{"formula": "Y3BiO4Se2", "sg": "Amm2", "xc": "PBEsol", "hole effective mass (harmonic mean over directions) [m_0]": 0.670, "modulus of rigidity (Hill average) [GPa]": 34.80, "Young's modulus (Voigt–Reuss–Hill average) [GPa]": 92.25, "isotropic Poisson ratio (VRH)": 0.325, "longitudinal acoustic velocity (polycrystalline average) [km s⁻¹]": 4.490, "speed of sound (shear waves, polycrystal) [km s⁻¹]": 2.284}
{"formula": "Cs2MnH6", "sg": "Fm-3m", "xc": "PBE", "hole effective mass (harmonic mean over directions) [m_0]": 2.130, "modulus of rigidity (Hill average) [GPa]": 5.59, "Young's modulus (Voigt–Reuss–Hill average) [GPa]": 14.40, "elastic constant C11 [GPa]": 19.53, "elastic constant C12 [GPa]": 7.15, "elastic constant C44 [GPa]": 5.23}
{"formula": "ordered Sn0.75Si0.25S0.25Se1.75", "sg": "P1", "xc": "r2SCAN", "hole effective mass (harmonic mean over directions) [m_0]": 0.649, "mixing enthalpy with respect to C2 Sn4SSe7 and C2 Si4SSe7 [meV/atom]": 0.773}
{"formula": "ordered W0.5Mo0.5Se2", "sg": "Cc", "case": "2D slab, 1 monolayer", "xc": "PBE+D3(BJ)", "hole effective mass (harmonic mean over directions) [m_0]": 0.546}